First-principles data

Within DFT-PBEsol, Co4Pd5PtNi2 [P1] (P1 order with 35% unlike pairs) is found to have a total magnetic moment per atom of 0.9 μB/atom.

Within DFT-HSE06, tetragonal Fe3Ta2Zr [P4/mmm, #123] (spins ferromagnetic) is found to have a total magnetic moment per atom of 0.6 μB/atom.